Calculated properties

| compound | case | functional | remark | As-H bond length, charge state 0 [Å] | harmonic As-H stretch frequency at charge 0 [cm-1] | anharmonic As-H stretch wavenumber, charge state 0 [cm-1] | harmonic ν(As-D) at q = 0 [cm-1] | anharmonic As-D LVM wavenumber, q = 0 [cm-1] |
|---|---|---|---|---|---|---|---|---|
| Zn on Ga's site with added H near the interface of Al2O3 on cation-terminated In0.5Ga0.5As(001) | d = 3.4 Å into In0.5Ga0.5As, measured from interface 1 (Al2O3 on the upper, cation-terminated (001) face of In0.5Ga0.5As) | r²SCAN | one site in one model; this method missed its lab check | 1.520 | 2106 | 2048 | 1500 | 1468 |